Calculated properties

* gas-phase reaction H2O + cyclo[OSiH2OSiH2OSiH2] → HOSiH2OSiH2OSiH2OH, second reactant: a molecular model of a siloxane ring of three Si; surface modeled: silica: PW6B95-D3(BJ)//ωB97X-D3(BJ) (remark: not checked against measurements) ΔrH(298 K) -16.8 kJ/mol